DFT results

## WNBr3 [P21/m]
r2SCAN+rVV10 results
incompressibility: 14 GPa

## Zr$_2$TcCo [No. 225]
DFT (r2SCAN) results
incompressibility: 157 GPa